gaseous IrMe2, name: dimethyliridium by CCSD(T)//ωB97X-D3(BJ) (remark: not checked against measurements) → ionisation energy (vertical) 8.02 eV, IP_ad 7.94 eV, vertical electron affinity (VEA) 1.11 eV
clean TiN(100), surface Ti atom (bonded to 5 N, and to F of the adsorbate; 0.1 Å above the adsorbate-free surface's top heavy atom; one of 4 alike) beside reacted SF6 (split into F2S (with no bond to the surface) and 4 × F (on Ti)), coverage 0.86 per nm² by r²SCAN+rVV10 (remark: other products may be lower) → minimum bond distance r_min(Ti–N) 2.13 Å, longest Ti–N bond 2.27 Å, surface–adsorbate Ti–F bond length 1.79 Å
O at the Σ17 (530)[001] symmetric tilt boundary in bcc Mo, one solute atom per 0.87 nm² by DFT-r2SCAN (remark: only its sign was checked against measurements) → Rice-Wang ΔW_sep per solute, no solute migration to a better surface site after cleavage (< 0 embrittling) -2.01 eV, change in the Griffith work of interfacial separation due to the solute (solute left at the site where cleavage finds it) -0.37 J/m2
the gas-phase dissociative ionization e⁻ + CoCl2Br → CoClBr⁺ + Cl + 2 e⁻ by PBE0-D3(BJ)//ωB97X-D3(BJ) (remark: not checked against measurements) → Eth (thermochemical, 0 K) 12.14 eV
Ru (ruthenium metal) (P63/mmc), freestanding [2-1-10]-oriented nanowire, 0.8 nm in diameter,, 10 atoms per repeat by DFT-r2SCAN (remark: magnetic here, unlike the bulk, perhaps spuriously) → average relaxation-induced bond strain with respect to the ideal as-cut geometry -2.4 %, greatest width of the nanowire between atomic centres 7.2 Å
gas-phase dissociative electron attachment e⁻ + Mo(MeCp)(CO)2(NO) → Mo(MeCp)(CO)(NO)⁻ + CO by ωB97M-V//ωB97X-D3(BJ) (remark: not checked against measurements) → Eth (thermochemical, 0 K) 0.57 eV
α-cristobalite SiO2(101) with 4.9 Q³ silanols/nm², surface O atom (bonded to H and Si, and to Al of the adsorbate; 0.1 Å above the adsorbate-free surface's top heavy atom) beside intact adsorbed AlMe2F, coverage 0.61 per nm² by PBEsol ΔSCF on r²SCAN+rVV10 geometries (remark: its lab check passed, but had no case like this) → EB(O 1s) (adsorbate-free surface E_vac = 0, calibrated to one experimental line) 539.89 eV, XPS chemical shift of O 1s from the substrate component 1.95 eV
beta-trisilicon tetranitride (P63/m), vacant N site (Va_N), charge -2, spin 1/2, on the N site with 3 Si at a mean 1.74 Å, about Cs symmetry, nucleus: N with 3 Si at 1.71 to 1.82 Å, 3.79 Å from the atom with the most spin, mean of 2 alike by PBEsol on HSE06 geometries → isotropic part of the nitrogen-14 hyperfine tensor 37.1 MHz, b(¹⁴N) in A∥ = a + 2b 1.58 MHz, CQ(¹⁴N) -2.07 MHz, ∫(ρ↑ − ρ↓) dV over the atom's Voronoi cell 0.053 electrons
CH3COCHCOCH3 adsorbate layer on the rhodium (211) surface, 1.78 nm² cell, acac: acetylacetonate by RPBE//rev-vdW-DF2 (remark: not checked against measurements) → adlayer energy of formation normalized per adsorbate, 0.6 adsorbates per nm², reference gases CH4, H2O and H2 5.85 eV, adlayer energy of formation normalized per adsorbate, 1.1 adsorbates per nm², reference gases CH4, H2O and H2 5.86 eV, adlayer energy of formation normalized per adsorbate, 1.7 adsorbates per nm², reference gases CH4, H2O and H2 5.99 eV, adlayer energy of formation normalized per adsorbate, 2.2 adsorbates per nm², reference gases CH4, H2O and H2 6.06 eV, adlayer energy of formation normalized per adsorbate, 2.8 adsorbates per nm², reference gases CH4, H2O and H2 6.50 eV, adlayer energy of formation normalized per adsorbate, 3.4 adsorbates per nm², reference gases CH4, H2O and H2 6.82 eV
nitrogen vacancy (V_N) in the vicinity of the Si3N4/Si(111) interface, 2.2 Å into the amorphous Si3N4 from interface 2, at a site bonded to 3 Si by DFT-r2SCAN (remark: one site in one model; a metastable level in HSE06; the same calculation in HSE06 missed its lab check) → ε(+1/0) − E_VBM, Si 0.65 eV
reaction Ni(CH2CHCH2)(Cp)* → Ni(cyclo[CCHCHCHCH])(CH2CHCH2)* + H* on Si-terminated NiSi2(111) precovered with 5.2 I per nm², 1.15 nm² cell by harmonic transition-state theory on RPBE//rev-vdW-DF2 (remark: the surface itself rearranges; DFT didn't follow the whole path; may be too fast, as any rise to the separated fragments isn't counted; the reactant is unbound in this method, so this means little) → lg(k_fwd/s⁻¹) at 200 °C -20.7, lg(k_fwd/s⁻¹) at 300 °C -15.0, lg(k_fwd/s⁻¹) at 400 °C -10.9
the gas-phase reaction Zr(SiH3)4 → Zr(SiH3)3 + SiH3 by CCSD(T)//PBE0-D3(BJ) (remark: not checked against measurements) → bond dissociation energy at 298 K (as an enthalpy) 228.7 kJ mol⁻¹